| Compound | Case | Functional | Remark | ¹⁷O quadrupole coupling constant (C_Q) [MHz] |
|---|---|---|---|---|
| low-density amorphous InGaZnO<sub>4</sub> (5.24 g/cm³) | O atom (bonded to 2 Ga and 1 Zn; 2.57 Å from the defect) at interstitial H (charge -1; as a hydroxyl; nearest metals Ga at 2.4 Å, Zn at 2.5 Å, Ga at 2.6 Å, Zn at 2.6 Å and Zn at 3.0 Å) | HSE06 on r²SCAN geometries | such values missed their lab check; a learned potential made the glass; metals trap two of the electrons, and in HSE06 such forms are almost never as stable as charge +1; includes a lasting rearrangement of the glass | 4.78 |